Calculated properties

Task: estimate the r²SCAN result for MgFeSn2 (Cmcm).
Answer: Fe-3d N(EF) per eV per Fe atom 1.01, Sn-5s N(EF) per eV per Sn atom 0.028 and Sn-5p N(EF) per eV per Sn atom 0.29

Task: estimate the r²SCAN result for ScPd5Ga (P4/mmm).
Answer: Sc 3d electron count per atom (filled states) 1.7, EF-referenced center of mass of the occupied Sc 3d partial DOS -2.44 eV, Pd 4d electron count per atom (filled states) 9.3, EF-referenced center of mass of the occupied Pd 4d partial DOS -2.62 eV, Ga 4s electron count per atom (filled states) 1.1 and EF-referenced center of mass of the occupied Ga 4s partial DOS -6.89 eV

Task: estimate the r²SCAN result for BaCuIn4 (Cmcm).
Answer: imaginary dielectric function ε2 (interband only) at 0.5 eV 100, imaginary dielectric function ε2 (interband only) at 0.75 eV 70, imaginary dielectric function ε2 (interband only) at 1 eV 52, imaginary dielectric function ε2 (interband only) at 1.25 eV 48, imaginary dielectric function ε2 (interband only) at 1.5 eV 35 and imaginary dielectric function ε2 (interband only) at 2 eV 18

Task: estimate the r2SCAN+rVV10 result for C8H16Cl5NbO2 (P-1).
Answer: O 2p electron count per atom (filled states) 4.3, centroid of the occupied O 2p PDOS (E_VBM = 0) -4.06 eV, Cl 3p electron count per atom (filled states) 5.4 and centroid of the occupied Cl 3p PDOS (E_VBM = 0) -1.33 eV

Q: What does r²SCAN give for K2PuO4 (I4/mmm)?
A: The mn* parallel to the (001) plane is 2.5 mₑ.

Q: What does r²SCAN give for Mg5HfPd6 (Immm)?
A: The real part of the dielectric constant at a wavelength of 633 nm is -9.3 and the imaginary part of the dielectric function at 633 nm is 12.

Q: What does r²SCAN give for KCdIn6 (P4/mmm)?
A: The volume is 29.4 Å3/atom.

Q: What does r²SCAN give for SrLa14Mg (P4/mmm)?
A: The volume is 36.9 Å3/atom.

Q: What does r2SCAN+rVV10 give for AgAl2Te3Br (Cm)?
A: The formation energy per atom is -0.56 eV/atom.

Task: estimate the HSE06 result for Rb3CdFe2F9 (C2).
Answer: computed electronic band gap 3.08 eV

Q: What does r²SCAN give for Ti6CoGa2 (P-62m)?
A: The intraband plasma frequency is 1.81 eV, the root-mean-square Fermi velocity is 1.34 ×10⁵ m/s, the bulk resistivity × electron mean free path is 22.2 ×10⁻¹⁶ Ω m², the smallest intraband plasma frequency is 1.70 eV, the maximum plasma energy ħω_p is 2.00 eV and the ρλ product along the best axis is 20.9 ×10⁻¹⁶ Ω m².

Task: estimate the r²SCAN result for CaMg2Ga4 (C2/c).
Answer: small-sphere absorption in water over the 400–700 nm range 13 μm²/μm³ and small-sphere absorption in water over the 700–1350 nm range 4.7 μm²/μm³

Task: estimate the r²SCAN result for Na2Mg2BiP (P4mm).
Answer: mn* parallel to the (001) plane 0.18 mₑ and me* along c 0.25 mₑ

Q: What does r²SCAN give for Sr6PdAu2N (P2_1/c)?
A: The average Sr Bader charge is 1.28 e, the average Pd Bader charge is -1.85 e, the average Au Bader charge is -1.88 e and the average N Bader charge is -2.05 e.

Task: estimate the HSE06 result for Cu2NiBr8 (P-1).
Answer: computed electronic band gap 1.56 eV

Q: What does r²SCAN give for Sr2PuHfN4 (P2/m)?
A: The formation energy per atom is -1.44 eV/atom.

Task: estimate the HSE06 result for C8H12CuN4O6V2 (P2_1/c).
Answer: computed direct gap Eg^dir 3.10 eV

Q: What does r2SCAN+rVV10 give for CsRbZnI4 (P2_1/m)?
A: The I 5p electron count per atom (filled states) is 5.6 and the centroid of the occupied I 5p PDOS (E_VBM = 0) is -1.19 eV.

Task: estimate the r²SCAN result for Sc4GeTeSe2 (P2/m).
Answer: L* (CIELAB colour) 67, CIELAB a* 0.00, CIE b* 7 and chroma (C*ab) 7

Q: What does r2SCAN+rVV10 shifted to the HSE06 gap give for C12H11N3O4 (P2_1)?
A: The 589 nm index of refraction with vibration direction approximately normal to (100) is 1.65, the refractive index for 589 nm light polarised parallel to the b-axis is 1.97 and the 589 nm refractive index for polarization 4° off the c-axis is 2.03.

Q: What does r²SCAN give for Ba5Sr2In5 (R-3m)?
A: The small-sphere absorption in water over the 400–700 nm range is 33 μm²/μm³ and the small-sphere absorption in water over the 700–1350 nm range is 6.6 μm²/μm³.

Q: What does r2SCAN+rVV10 give for GaSbCl6 (P2_1/c)?
A: The C46 is 0.7 GPa.

Task: estimate the r²SCAN result for Sc2Au8Zn (Immm).
Answer: Zn quadrupolar coupling constant CQ (absolute value) 17.6 MHz and highest-frequency Zn NQR line 5.22 MHz

Task: estimate the r²SCAN result for MoCr8 (I4/mmm).
Answer: dNN(Cr–Cr) 2.56 Å and distance between the nearest molybdenum and chromium atoms 2.59 Å

Q: What does r²SCAN give for Ca5Y (P2/m)?
A: The formation energy per atom is 0.07 eV/atom.

Q: What does r2SCAN + SOC give for ZnGaAlTeSe3 (P1)?
A: The VB split-off energy is 0.51 eV, the VB spin splitting is 0.00 meV, the valence-band spin-splitting constant is 0.08 eV Å, the conduction-band spin splitting is 0.00 meV and the SOC-induced spin-splitting parameter α (conduction band) is 0.14 eV Å.

Q: What does r²SCAN give for ScHfIrGa (P4mm)?
A: The ⟨V_Bader⟩(Sc) is 10.8 Å³, the ⟨V_Bader⟩(Hf) is 13.9 Å³, the ⟨V_Bader⟩(Ir) is 24.9 Å³ and the ⟨V_Bader⟩(Ga) is 21.5 Å³.

Task: estimate the r²SCAN result for Ca2Ir3Sn5 (Cmc2_1).
Answer: resistivity–mean free path product along the worst axis 53.2 ×10⁻¹⁶ Ω m²

Task: estimate the r2SCAN+U result for Sr2MnWO6 (P21/c).
Answer: average on-site plus induced spin moment μs per Mn 5 μ_B

Task: estimate the r²SCAN result for TiPt2Zn (Pmmn).
Answer: computed band gap with SOC 0.00 eV

Q: What does r²SCAN give for Ca2TaPt4Ge3 (P-4m2)?
A: The imaginary dielectric function ε2 (interband only) at 0.5 eV is 61, the imaginary dielectric function ε2 (interband only) at 0.75 eV is 30, the imaginary dielectric function ε2 (interband only) at 1 eV is 21, the imaginary dielectric function ε2 (interband only) at 1.25 eV is 17, the imaginary dielectric function ε2 (interband only) at 1.5 eV is 17 and the imaginary dielectric function ε2 (interband only) at 2 eV is 15.

Task: estimate the r²SCAN result for Al2VS4 (C2/m).
Answer: volume 17.3 Å3/atom